{"formula": "ordered Hf₀.₂₅Zr₀.₇₅O₂", "sg": "No. 25", "case": "neutral vacant O site (VO) (site 6 of 6), supercell of 24 atoms", "xc": "LDA", "mean outward relaxation of the nearest neighbours around the defect [angstrom]": -0.053, "max. displacement of host atoms [angstrom]": 0.102}
{"formula": "V₂Nb₂Ta₂ZrHfC₈", "sg": "No. 160", "xc": "PBE", "computed bandgap energy [eV]": 0.00}
{"formula": "VHfS₄", "sg": "No. 13", "case": "ultrathin sheet, 1-layer-thick film", "xc": "PBE+D3(BJ)", "net magnetic moment μ [μ_B/atom]": 0.17}
{"formula": "LaB₂O₄Cl", "sg": "No. 2", "xc": "r²SCAN", "formation energy [eV/atom]": -2.99}